First-principles data

We ran HSE06 with spin–orbit coupling on n-type carriers in CdGeAsP [Cc] and found that its 300 K Seebeck coefficient when doped to 1e+18 carriers per cubic centimeter is -175 μV/K and its 300 K Seebeck coefficient when doped to 1e+19 carriers per cubic centimeter is -55 μV/K.
We ran HSE06 with spin–orbit coupling on holes in ReTeS [F-43m] and found that its 600 K Seebeck coefficient when doped to 1e+18 carriers per cubic centimeter is 326 μV/K, its 600 K Seebeck coefficient when doped to 1e+19 carriers per cubic centimeter is 309 μV/K and its 600 K Seebeck coefficient when doped to 1e+20 carriers per cubic centimeter is 136 μV/K.
When KCrF6 [R-3] is calculated with r2SCAN+U (remark: has imaginary modes; without LO-TO splitting), the ω_max(Γ) is 661 cm⁻¹.
We ran r2SCAN with spin–orbit coupling on electrons in Na3VOS3 [Cmc21] (remark: The electrons are so heavy that they may hop rather than move in bands, which the calculation assumes) and found that its (S²σ/τ)_max at T = 300 K is 9.4 ×10¹⁰ W/(m K² s), its (S²σ/τ)_max at T = 600 K is 9.9 ×10¹⁰ W/(m K² s) and its (S²σ/τ)_max at T = 900 K is 8.7 ×10¹⁰ W/(m K² s).
We ran DFT-r2SCAN on trirutile Bi2MgO6 (at 600 K) and found that its Λ_median of heat-carrying phonons is 33 nm, its median heat-carrier speed is 2.8 km s⁻¹ and its median relaxation time of heat-carrying phonons is 9.9 ps.
We ran DFT-r2SCAN on Ba2Sc2O5 [Pbam] (remark: without LO-TO splitting) and found that its ω_max(Γ) is 725 cm⁻¹.
We ran r2SCAN+rVV10 on Cu2MnSiTe4 [I-42m] (at 300 K) and found that its a-axis lattice thermal conductivity of a single 100 nm grain is 3.2 W m⁻¹ K⁻¹, its lattice thermal conductivity κL of an individual 100 nm crystallite along the b axis is 3.2 W m⁻¹ K⁻¹ and its intragranular κ_lat along the c axis (grain size 100 nm) is 2.5 W m⁻¹ K⁻¹.
When SrHf(PO4)2 [C2/c] is calculated with DFT-r2SCAN (remark: without LO-TO splitting), the ω_max(Γ) is 1204 cm⁻¹.
When BaBiAlO4 [P21/m] is calculated with DFT-r2SCAN, the RMS atomic displacement (Ba, a axis, 298 K) is 0.100 Å, the RMS atomic displacement (Ba, b axis, 298 K) is 0.120 Å, the rms thermal displacement of Ba atoms parallel to c at 298 K is 0.094 Å, the RMS atomic displacement (Bi, a axis, 298 K) is 0.104 Å, the RMS atomic displacement (Bi, b axis, 298 K) is 0.118 Å and the rms thermal displacement of Bi atoms parallel to c at 298 K is 0.094 Å.
We ran PBEsol with spin–orbit coupling on Pt5ZnP [P4/mmm] and found that its Drude plasma energy is 3.7 eV, its root-mean-square Fermi velocity is 0.40 ×10⁶ m/s, its logarithmic moment ωln of the Eliashberg function is 11 meV, its λ-weighted rms phonon frequency √⟨ω²⟩ is 16 meV, its λ⟨(ħω)²⟩ is 78 meV² and its energy below which phonons contribute 50% of the EPC constant λ is 11 meV.
When V(SO4)2 [C2/m] is calculated with r2SCAN+U+rVV10, the averaged V self-IFC is 393 N/m, the averaged S self-IFC is 1144 N/m and the averaged O self-IFC is 365 N/m.
When Ag2Ga2Te3S [C2] is calculated with r2SCAN+rVV10, the specific heat at constant volume at 298 K is 0.247 J/(g K).
When ZnCrTeO6 [P-31c] is calculated with DFT-r2SCAN, the high-frequency edge of the phonon DOS is 730 cm⁻¹, the arithmetic mean of the phonon frequencies is 397 cm⁻¹, the Debye temperature from the mean phonon frequency is 761 K, the width of the largest phonon bandgap is 26 cm⁻¹, the energy of zero-point lattice vibrations is 73.8 meV/atom and the specific heat at constant volume at 298 K is 0.477 J/(g K).
We ran HSE06 with spin–orbit coupling on holes in NaAu(SO4)2 [P21/c] (remark: The holes are so heavy that they may hop rather than move in bands, which the calculation assumes) and found that its 900 K Seebeck coefficient when doped to 1e+18 carriers per cubic centimeter is 842 μV/K, its 900 K Seebeck coefficient when doped to 1e+19 carriers per cubic centimeter is 644 μV/K, its 900 K Seebeck coefficient when doped to 1e+20 carriers per cubic centimeter is 446 μV/K and its 900 K Seebeck coefficient when doped to 1e+21 carriers per cubic centimeter is 248 μV/K.
When Sr2CrNbO6 [Fm-3m] is calculated with r2SCAN+U, the volume per atom is 12.3 Å³/atom.
When Li2La2Ti3O10 [I4/mmm] is calculated with DFT-HSE06, the ε∞ is 4.63, the refractive index is 2.15, the birefringence is 0.075, the reflectance R (hν < Eg) is 0.133 and the high-frequency polarizability α∞ is 25.5 Å³ per formula unit.